DFT results

α-cristobalite SiO2(101) surface with 4.9 single silanol groups/nm², reaction B-O-H* + GaMe3 → B-O-GaMe2* + CH4 (next cycle's ligand exchange; following O-H* + BCl3 → O-BCl2* + HCl and then O-BCl2* + H2O → O-BCl(OH)* + HCl and then O-BCl(OH)* + H2O → O-B(OH)2* + HCl; the grafted B is bonded to one O of the surface), slab area 1.63 nm² per cell
functional: r²SCAN+rVV10
highest occupied level of the slab relative to the vacuum level before the reaction: -8.05 eV
slab ε_LUMO referenced to the vacuum level (before reaction): -1.42 eV
out-of-plane dipole moment change per cell from the starting surface to the transition state (outward positive): 0.25 e Å